Computed values

VAl (Cmmm) by r2SCAN meta-GGA → formation enthalpy -0.31 eV/atom
LuNi4C (P6/mmm) by r2SCAN meta-GGA → formation enthalpy -0.26 eV/atom
NaCrVF6 (P42nm) by r2SCAN meta-GGA → formation enthalpy -3.09 eV/atom
La2Ti4O11 (Cmmm) by r2SCAN+U → formation enthalpy -3.50 eV/atom
Hf5GaTe2 (I4/mcm) by r2SCAN+rVV10 → formation enthalpy -0.56 eV/atom
KMn4AsSe3 (Cmcm) by r2SCAN meta-GGA → formation enthalpy -0.90 eV/atom
BaCrF6 (C2/m) by r2SCAN+U → formation enthalpy -3.35 eV/atom
B8 MgTe by HSEsol → formation enthalpy -1.01 eV/atom; vs measured: MgTe (wurtzite (B4), P63mc): formation enthalpy = -208 kJ/mol (298 K)
MnZnGe (P-62m) by r2SCAN meta-GGA → formation enthalpy 0.01 eV/atom
MgIn2Br4 (Fd-3m) by DFT (PBE) → formation enthalpy -0.99 eV/atom
cubic CsVF3 by r2SCAN+U → formation enthalpy -3.04 eV/atom
HgTe (Pm-3n) by r2SCAN meta-GGA → formation enthalpy -0.10 eV/atom; vs measured: HgTe (F-43m): formation enthalpy = -33.9 kJ/mol (298 K)
Ni2Pd3Cl10 (C2/m) by r2SCAN+U+rVV10 → formation enthalpy -0.75 eV/atom
Na3AuPb4 (Pmmn) by r2SCAN+rVV10 → formation enthalpy -0.21 eV/atom
NaGaSe2 (Pna21), no spin by DFT (PBE) → formation enthalpy -0.85 eV/atom
Na7SnAs (P3m1) by DFT (PBE) → formation enthalpy -0.21 eV/atom